Crystal & Space group & Theory & Remark & Result \\
\hline
Tl2PaSn2S6 & C2/m & r²SCAN+rVV10 & - & interband contribution to ε$_{2}$ at 0.5 eV 4.1; interband contribution to ε$_{2}$ at 0.75 eV 0.42; interband contribution to ε$_{2}$ at 1 eV 0.19; interband contribution to ε$_{2}$ at 1.25 eV 0.98; interband contribution to ε$_{2}$ at 1.5 eV 2.1; interband contribution to ε$_{2}$ at 2 eV 4.6 \\
Fe$_{3}$MnHf$_{4}$ & P4/mmm & r2SCAN & metallic, and in good metals electrons carry most of the heat & B/G ratio 1.69; longitudinal wave speed c$_{L}$ 4.26 km s⁻¹; transverse sound velocity 2.45 km s⁻¹; average sound velocity 2.72 km s⁻¹; T$_{D}$ 322 K; κ$_{L}$,min 0.81 W m⁻¹ K⁻¹ \\
Co$_{2}$Li$_{6}$O$_{7}$ & P$\bar{1}$ & r²SCAN+U & - & energy above the convex hull 47 meV/atom; density 3.56 g/cm³ \\
BaSb2Se4 & Cmcm & r²SCAN+rVV10 shifted to the HSE06 gap & - & n$_{∞}$ 4.17; electronic contribution to the dielectric constant 17.4; index of refraction at 589 nm 4.58; birefringence Δn at long wavelengths 0.619; refractive-index anisotropy at 589 nm 0.945; direct absorption onset at α = 1 μm⁻¹ 0.65 eV \\
ThSr$_{3}$S$_{7}$ & Imm2 & HSE06 & - & calculated E$_{gap}$ 2.54 eV \\
Zr4Rh7Sn6 & Im-3m & r2SCAN & - & E$_{form}$ -0.69 eV atom⁻¹ \\
NaCa2PuO6 & P21/c & HSE06 & - & calculated E$_{gap}$ 3.31 eV \\
Ga$_{5}$ZnMg$_{6}$ & Cmmm & r2SCAN & - & C$_{11}$ 97.3 GPa; C$_{12}$ 24.5 GPa; C$_{13}$ 40.7 GPa; C$_{22}$ 96.2 GPa; C$_{23}$ 40.8 GPa; C$_{33}$ 96.6 GPa \\
Ag$_{5}$Sc$_{4}$Y & P4/mmm & r2SCAN & - & main component V$_{zz}$ of the EFG tensor at Y -3.86 ×10²¹ V/m²; Y-site field-gradient asymmetry parameter 0.00 \\
La2Pd4Zn3Al & P-4m2 & r2SCAN & - & average Bader volume of La 22.3 Å^3; average Bader volume of Pd 23.4 Å^3; average Bader volume of Zn 15.0 Å^3; average Bader volume of Al 10.6 Å^3 \\
VMnRbO$_{4}$ & P6$_{3}$ & r²SCAN+U & - & per-atom electron population of the occupied Rb(4p) states 6.0; rubidium 4p band centre (filled states only, valence band top at zero) -9.84 eV; per-atom electron population of the occupied Mn(3d) states 5.1; manganese 3d band centre (filled states only, valence band top at zero) -2.31 eV; per-atom electron population of the occupied V(3d) states 3.0; vanadium 3d band centre (filled states only, valence band top at zero) -4.17 eV \\
(VO)$_{2}$(SeO$_{3}$)$_{2}$·5H$_{2}$O & C2/c & r²SCAN+U+rVV10 & - & C$_{11}$ 66.3 GPa; C$_{12}$ 22.2 GPa; C$_{13}$ 29.2 GPa; C$_{22}$ 99.8 GPa; C$_{23}$ 22.5 GPa; C$_{33}$ 44.0 GPa \\
Pd$_{2}$Sr$_{3}$ & R$\bar{3}$ & r2SCAN & - & g(E$_{F}$) 0.39 per eV per atom \\
VFeCoRu & Pmmm & r2SCAN & - & V magnetic moment 0.42 Bohr magnetons; Fe magnetic moment 3.17 Bohr magnetons; Co magnetic moment 1.81 Bohr magnetons; Ru magnetic moment 0.40 Bohr magnetons \\
Ba$_{2}$PI & R$\bar{3}$m & r²SCAN+rVV10 & - & m* of holes parallel to the (001) plane 5.3 m_e; hole mass parallel to the c-axis 11 m_e \\
TaNbCr4 & F-43m & r2SCAN & - & bare Drude plasma energy 4.11 eV; lowest plasmon frequency 10.47 eV; opaque-surface solar absorptance α$_{sol}$ 38 %; visible light transmission (VLT) through a 10 nm film 8 %; interband ε$_{2}$ averaged over 800–2500 nm 33 \\